First-principles data

## potassium cyanide [R3m]
BEEF-vdW results
remark: doubtful
conduction-band effective mass: 0.97 m₀

## MgIn2SiN4 [I-42m], +2.4% biaxial strain in the (001) plane, other dimensions held
LAK results
conduction-band effective mass: 0.21 m₀

## ordered RbSr0.5Ca0.5As0.5P0.5 [Pm], -1.5% uniaxial strain along [100]
r2SCAN+D3(BJ) results
conduction-band effective mass: 0.27 m₀

## SbIn3Se6 [P21/m]
r²SCAN results
conduction-band effective mass: 0.32 m₀

## SiCl2F3I [Cmce], at 1 GPa
r2SCAN+D4+SOC results
conduction-band effective mass: 1.62 m₀

## ordered LiTaSe1.5S0.5 [P3m1]
TASK results
conduction-band effective mass: 0.49 m₀

## sodium chloride [R3m]
TASK results
conduction-band effective mass: 0.53 m₀

## C6H6F8O6 [C2/c], at 2 GPa
DFT-LDA results
remark: doubtful
conduction-band effective mass: 3.24 m₀